Calculated properties

Calculations on AgGaSn (Fmmm, no. 69) with PET-OMat-S (machine-learned potential) (remark: without LO-TO splitting) yield a highest-frequency Γ mode without LO–TO splitting of 169 cm⁻¹.

With HSE, we obtain for MnPtF₆ (R3̄, no. 148) (remark: doubtful: two programs disagree under PBEsol) a unit cell dimension a of 5.317 Å and a c-axis lattice parameter of 14.00 Å. As measured, it has a = 5.09, c = 14.23 Å (LiSbF6 type, powder).